| Compound | Space group | Case | Method | Remark | Result |
|---|---|---|---|---|---|
| Sr₃CdNb₂O₉ | P3̄m1 | - | r2SCAN+rVV10 | doubtful | directionally averaged hole effective mass (harmonic mean) 0.817 m_0 |
| ordered AlAs₀.₈Sb₀.₂ | I4̄m2 | +0.5% biaxial strain in the (001) plane | DFT-PBEsol | - | cell volume per atom 24.2 A^3/atom |